Simulation summary

Task: estimate the rev-vdW-DF2 result for the band of the Si-H stretch of SiH3 bonded to Si (2 modes per cell) at the reacting site after the step Si2H6(g) → Si2H5* + H* (at two bonded surface atoms (bare Ge and bare Ge)) on Ge(110) surface with all other sites capped by H (A_cell = 1.4 nm²) (remark: the product may have lower forms).
Answer: harmonic wavenumber (intensity-weighted mean) 2129 cm-1

Task: estimate the PBEsol result for the band of the bend of CH bonded to two C (mixed with the C-C stretch of CH bonded to two C; the highest in wavenumber of 7 such; one mode per cell) at the reacting site after the step O-H* + SiPh(OMe)3 → O-SiPh(OMe)2* + MeOH on low-cristobalite SiO2(101) (single-silanol coverage: 4.9 nm⁻²) (A_cell = 1.6 nm²) (remark: such values missed their lab check in r2SCAN+rVV10; the product may have lower forms).
Answer: harmonic wavenumber 1415 cm-1

Task: estimate the HSE06 at r²SCAN's lattice result for a pair made of a native C interstitial and a substitutional B impurity at the Si site in 4H-silicon carbide (4H polytype, charge 0, Cs symmetry, local vibrational mode: the 3rd highest of 5).
Answer: harmonic wavenumber 1074 cm-1

Q: What does ωB97X-D3(BJ) give for gaseous OsBr3⁻ (quintet, anion of: osmium tribromide)?
A: The harmonic wavenumber (mode 1 of 6 in ascending order) is 32 cm-1, the harmonic wavenumber (mode 2 of 6 in ascending order) is 33 cm-1, the harmonic wavenumber (mode 3 of 6 in ascending order) is 62 cm-1, the harmonic wavenumber (mode 4 of 6 in ascending order) is 203 cm-1, the harmonic wavenumber (mode 5 of 6 in ascending order) is 223 cm-1 and the harmonic wavenumber (mode 6 of 6 in ascending order) is 223 cm-1.

Q: What does ωB97X-D3(BJ) give for gaseous GeOI2⁺ (doublet, cation of: diiodooxogermanium)?
A: The harmonic wavenumber (mode 1 of 6 in ascending order) is 73 cm-1, the harmonic wavenumber (mode 2 of 6 in ascending order) is 131 cm-1, the harmonic wavenumber (mode 3 of 6 in ascending order) is 132 cm-1, the harmonic wavenumber (mode 4 of 6 in ascending order) is 237 cm-1, the harmonic wavenumber (mode 5 of 6 in ascending order) is 372 cm-1 and the harmonic wavenumber (mode 6 of 6 in ascending order) is 766 cm-1.

Q: What does r²SCAN+rVV10 give for the band of the skeletal bend at N bonded to two C and Si (mixed with the motion of the slab's own bonds; skeletal bend at Si bonded to N and three Si; the lower in wavenumber of 2 such; one mode per cell) at the reacting site after the step Hf(NEtMe)4 → Hf(NEtMe)3* + NEtMe* on pristine Si(100) in the p(2×2) asymmetric-dimer structure (A_cell = 1.2 nm²) (remark: the product may have lower forms; less sure, as it couples to atoms that were held)?
A: The harmonic wavenumber is 373 cm-1.

Q: What does rev-vdW-DF2 give for the band of the bend of NH bonded to two Si (mixed with the antisymmetric Si-N stretch of NH bonded to two Si; one mode per cell) at the reacting site after the step N-H* + Hf(NEtMe)4 → N-Hf(NEtMe)3* + HNEtMe on β-Si3N4(0001) with 6.0 NH2 and 6.0 NH per nm² (1.5 nm² cell) (remark: such values missed their lab check in r2SCAN+rVV10; the product may have lower forms)?
A: The harmonic wavenumber is 1128 cm-1.

Q: What does ωB97X-D3(BJ) give for gaseous GeCl(OH)⁻ (doublet, anion of: chloro(hydroxo)germanium)?
A: The harmonic wavenumber (mode 1 of 6 in ascending order) is 149 cm-1, the harmonic wavenumber (mode 2 of 6 in ascending order) is 191 cm-1, the harmonic wavenumber (mode 3 of 6 in ascending order) is 267 cm-1, the harmonic wavenumber (mode 4 of 6 in ascending order) is 576 cm-1, the harmonic wavenumber (mode 5 of 6 in ascending order) is 849 cm-1 and the harmonic wavenumber (mode 6 of 6 in ascending order) is 3880 cm-1.

Q: What does HSE06 at r²SCAN's lattice give for N on O's site next to Y on Hf's site in monoclinic HfO2 (P21/c) (charge +4, at a 3-fold site of O, C1 symmetry, local vibrational mode: the 3rd highest of 3) (remark: its lab check passed, but had no case like this)?
A: The harmonic wavenumber is 935 cm-1.

Q: What does ωB97X-D3(BJ) give for gaseous Ta(O)H⁺ (doublet, cation of: hydridooxotantalum) (remark: a ground state's spin is unsure)?
A: The harmonic wavenumber (mode 1 of 3 in ascending order) is 645 cm-1, the harmonic wavenumber (mode 2 of 3 in ascending order) is 1129 cm-1 and the harmonic wavenumber (mode 3 of 3 in ascending order) is 2008 cm-1.

Q: What does r²SCAN+rVV10 give for the band of the N-H stretch of weakly hydrogen-bonded NH bonded to three Al (6 modes per cell) on saturated AlN(10-10) with one Al–NH2 bond per topmost Al and one N–H bond per topmost N (A_cell = 0.9 nm²)?
A: The harmonic wavenumber (intensity-weighted mean) is 3297 cm-1 and the harmonic wavenumber with D in place of H is 2408 cm-1.

Q: What does PBEsol at r²SCAN's lattice give for C on O's site next to Si on Zr's site in monoclinic ZrO2 (P21/c) (charge +4, at a 3-fold site of O, C1 symmetry, local vibrational mode: the highest of 3, mainly a stretch of O-C) (remark: its lab check passed, but had no case like this)?
A: The harmonic wavenumber is 1498 cm-1.

Task: estimate the r²SCAN+rVV10 result for the band of the Ge-H stretch of GeH bonded to three Si (one mode per cell) at the reacting site before the step Si-H* + MoO2Cl2 → Si-MoO2Cl* + HCl on Si0.5Ge0.5(100)-(2×1) with the single dangling bond of every dimer atom passivated by H (A_cell = 1.2 nm²) (remark: one random arrangement of the alloy).
Answer: harmonic wavenumber 2068 cm-1, anharmonic wavenumber (Morse estimate) 1987 cm-1 and harmonic wavenumber with D in place of H 1472 cm-1

Task: estimate the HSE06 result for a pair made of interstitial H and interstitial H in 2H-tungsten diselenide (2H polytype, at the measured lattice, charge 0, Ci but nearly C2h symmetry, local vibrational mode: the 3rd highest of 5, mainly a rattling of the whole H2 molecule).
Answer: harmonic wavenumber 627 cm-1

Q: What does HSE06 at r²SCAN's lattice give for C on Al's site next to Zn on Al's site in α-Al2O3 (R-3c) (charge 0, C1 symmetry, local vibrational mode: the highest of 3) (remark: its lab check passed, but had no case like this)?
A: The harmonic wavenumber is 1515 cm-1.

Task: estimate the r²SCAN result for interstitial H in molybdenite (molybdenum disulfide) (P6_3/mmc) (2H polytype, at the measured lattice, charge -1, Cs symmetry, local vibrational mode: the highest of 3, mainly a stretch of S-H) (remark: rough, as the stretch pulls hard on its neighbours).
Answer: harmonic wavenumber 1809 cm-1, harmonic wavenumber (D in place of the defect's H) 1294 cm-1 and harmonic wavenumber (³⁴S in place of ³²S at an S 1.43 Å from the defect's H) 1808 cm-1

Q: What does ωB97X-D3(BJ) give for gaseous CFI2⁻ (singlet, anion of: fluorodiiodomethyl radical)?
A: The harmonic wavenumber (mode 1 of 6 in ascending order) is 87 cm-1, the harmonic wavenumber (mode 2 of 6 in ascending order) is 192 cm-1, the harmonic wavenumber (mode 3 of 6 in ascending order) is 239 cm-1, the harmonic wavenumber (mode 4 of 6 in ascending order) is 470 cm-1, the harmonic wavenumber (mode 5 of 6 in ascending order) is 475 cm-1 and the harmonic wavenumber (mode 6 of 6 in ascending order) is 975 cm-1.

Task: estimate the r²SCAN result for a substitutional Li impurity at the Ga site in gallium nitride (charge 0, Cs but nearly C3v symmetry, local vibrational mode: the highest of 5, mainly a stretch of N-Li, in a phonon gap) (remark: its lab check passed, but had no case like this).
Answer: harmonic wavenumber 486 cm-1, harmonic wavenumber (⁶Li in place of ⁷Li at the defect's Li) 493 cm-1 and harmonic wavenumber (¹⁵N in place of ¹⁴N at an N 1.99 Å from the defect's Li) 477 cm-1

Q: What does ωB97X-D3(BJ) give for gaseous SiH2Br⁻ (singlet, anion of: bromosilyl radical)?
A: The harmonic wavenumber (mode 1 of 6 in ascending order) is 300 cm-1, the harmonic wavenumber (mode 2 of 6 in ascending order) is 673 cm-1, the harmonic wavenumber (mode 3 of 6 in ascending order) is 721 cm-1, the harmonic wavenumber (mode 4 of 6 in ascending order) is 981 cm-1, the harmonic wavenumber (mode 5 of 6 in ascending order) is 1966 cm-1 and the harmonic wavenumber (mode 6 of 6 in ascending order) is 1976 cm-1.